Computed values

formula & case & functional & remark & result \\
\hline
CO⁺ + HfF4 + 2e⁻ fragmentation channel of gas-phase HfF4(CO) under electron impact & - & B2GP-PLYP-D3(BJ)//ωB97X-D3(BJ) & not checked against measurements & thermochemical threshold at 0 K 14.37 eV \\
Si3N4 & recoiling N atom, β-Si3N4, site on a C3 axis, CN = 3 (Si), 182-atom cell, T = 0 K, initial velocity ≈3° off [-1010], 50° from a PKA→neighbor bond, impact parameter b = 1.3 Å to Si at 1.1 Å along the path & r²SCAN molecular dynamics & - & largest single-atom E_kin excluding the struck atom, following a recoil of 24.8 eV 7.2 eV \\
densified amorphous SiO2 & one H2O molecule, at one cell's bottleneck, in a ring of 10 Si and 10 O atoms, centred 1.53 Å from the nearest atom of the undisturbed glass, closest contact H to O 1.48 Å & transition-state theory on r²SCAN+rVV10 & not checked against measurements; the glass is a bond-switching model; may hold only below about 10^5 Pa; a lower path may be missing; uncertain by an order of magnitude or more; a real film may be far more permeable & common logarithm of that cell's permeation coefficient in mol/(m s Pa) for a dilute gas at 25 °C -30.9 \\
CHNH(ads) on Cu(111) & - & rev-vdW-DF2 & - & minimum bond length from adsorbed-species carbon to surface copper 1.95 angstrom; minimum bond length from adsorbed-species nitrogen to surface copper 1.98 angstrom; intramolecular C–H bond length of the adsorbed species 1.10 angstrom; intramolecular C–N bond length of the adsorbed species 1.31 angstrom; intramolecular N–H bond length of the adsorbed species 1.03 angstrom \\
polar orthorhombic (Pca21) ZrO2 with Ge on 3.12% of the cation sites and uncompensated vacancies on 3.12% of the O sites & stress-free, one quasi-random Zr31GeO62 cell, single domain, axis 1 the long one and 3 along the polarization as counted from fluorite & r²SCAN+rVV10 & not checked against measurements & 33 component of the piezoelectric stress tensor e -1.66 C/m²; 31 component of the piezoelectric stress tensor e -1.61 C/m²; 32 component of the piezoelectric stress tensor e -2.04 C/m²; 15 component of the piezoelectric stress tensor e -0.23 C/m²; 24 component of the piezoelectric stress tensor e 0.70 C/m² \\
O(2×2)/Ru(0001) surface with hcp-site O at 1/4 ML coverage & surface Ru atom (bonded to 9 Ru, and to Cl of the adsorbate; 1.2 Å below the adsorbate-free surface's top heavy atom; one of 3 alike) beside reacted SiCl4 (split into Cl2Si (on O and Ru) and 2 × Cl (on Ru)), adsorbed at a surface density of 0.99 × 10¹⁴ per cm² & RPBE ΔSCF on r²SCAN+rVV10 geometries & its lab check passed, but had no case like this; other products may be lower & EB(Ru 3d5/2) (EF = 0, calibrated to one experimental line) 279.71 eV; Ru 3d5/2 core-level shift with respect to the substrate line -0.29 eV \\
Cl replacing Al at the Σ7 (321) symmetric tilt boundary about [-111] in CsCl-type RuAl & area per solute atom of 1.00 nm² & r²SCAN & not checked against measurements; the host has moments that may be an artifact & change in ideal work of separation per segregant atom, Rice-Wang thermodynamic model, segregant at its most favourable site on either fracture surface (negative if embrittling) -3.74 eV; change in ideal work of separation per area, solute in its most stable free-surface site on either side -0.60 J m-2; free surface segregation energy E_seg (bulk RuAl substitutional reference, solute in its lowest-energy site on either fracture surface, exothermic negative) -4.83 eV \\
gas-phase abstraction TS connecting the reactants SiH3N(CH3)2 + OH to the products SiH2N(CH3)2 + H2O & reaction path with spin multiplicity 2 & ωB97X-D3(BJ) & - & r_Si–H (breaking bond) 1.53 angstrom; Si–H Mayer BO (bond being broken) 0.82; length of the forming O–H bond 1.66 angstrom; Mayer bond index for the forming O-H bond 0.16 \\
O vacancy near the interface of orthorhombic Hf0.5Zr0.5O2(100) on amorphous SiO2 & layer: amorphous SiO2, distance from interface 2: 3.3 Å, bonded atoms: 2 Si & r²SCAN & one site in one model; the same calculation in HSE06 missed its lab check & thermodynamic transition level (+2/0) with respect to the valence band maximum of orthorhombic Hf0.5Zr0.5O2 0.66 eV \\
gas-phase reaction TaCl4(dmp) → TaCl4 + dmp & dmp: 3-dimethylaminopropyl & PBE0-D3(BJ) & - & initial-state Ta-C bond length for the ligand that is lost 2.183 angstrom; initial-state Ta-N bond length for the ligand that is lost 2.468 angstrom; overall Wiberg-Mayer bond order between the leaving ligand and the rest of the complex 1.15; QTAIM charge of the leaving ligand in the reactant -0.28 e; unrelaxed electronic dissociation energy 451 kJ mol⁻¹ \\
amorphous oxide with a metal composition of In:Ga:Zn = 3:1:1 & Ga atom (neighbours O at 1.88, 1.96, 1.96 and 2.01 Å; H at 1.66 Å; nearest metal In at 2.95 Å; 1.66 Å from the defect) at an O vacancy holding one H (charge -1; as H on metal; the missing O was bonded to 3 In and 1 Ga; nearest metals Ga at 1.4 Å, In at 2.0 Å, In at 2.5 Å, In at 3.6 Å and Ga at 3.9 Å) & r²SCAN & not checked against measurements; a learned potential made the glass; metals trap two of the electrons, and in HSE06 such forms are almost never as stable as charge +1; without the cell's charged background, about 0.2 eV higher per unit of positive charge; with the core hole its sign may differ & initial-state chemical shift of the Ga 1s binding energy from its mean in the defect-free film 0.07 eV; initial-state Ga 1s core-level shift (CLS) from the same atom's binding energy in the pristine structure -0.02 eV \\
initially bare AlN(10-10), after adsorbing 1.1 HCl per nm² & reaction HCl(g) → HCl(surface, split or whole), 0.93 nm² cell & r²SCAN+rVV10 & not checked against measurements & average reaction energy from zero to this coverage -3.50 eV \\
the reaction Al(hfac)I* → Al(hfac)* + I* on Al-terminated θ-CuAl2(001) & hfac: hexafluoroacetylacetonate & optB88-vdW//rev-vdW-DF2 & the same calculation in rev-vdW-DF2 missed its lab check; the top lies below the separated reactants or products & ETS − EIS, with the adsorbed reactant as initial state 0.72 eV \\
am-InGaZnO4 & Ga atom (bonded to 4 O; 3.03 Å from the defect) at an O vacancy (charge 0; the missing O was bonded to 2 In and 1 Ga; nearest metals In at 1.9 Å, In at 1.9 Å, Ga at 3.0 Å, In at 3.1 Å and Ga at 3.5 Å) & r²SCAN & such values missed their lab check; a learned potential made the glass & gallium-71 quadrupolar coupling C_Q 26.7 MHz; electric field gradient asymmetry parameter 0.46 \\
hydrogen-covered Si(001)-(2×1) surface, apart from the reaction site, with one gallium atom directly underneath that site & reaction SiHCl3(g) → SiHCl2* + Cl* (dissociative adsorption) at the two atoms of one dimer (bare Si and bare Si), slab model with a 2.36 nm² lateral cell & transition-state theory on r²SCAN+rVV10 & this method missed its lab check on barriers & log10(k/s⁻¹) from the adsorbed state at 800 °C 9.9; log10(k/s⁻¹) from the adsorbed state at 1000 °C 10.2 \\
gas-phase dissociative electron attachment e⁻ + Al(CH2tBu)Cl2 → Al(CH2tBu)Cl⁻ + Cl & - & ωB97M-V//ωB97X-D3(BJ) & not checked against measurements & thermochemical threshold at 0 K 3.54 eV \\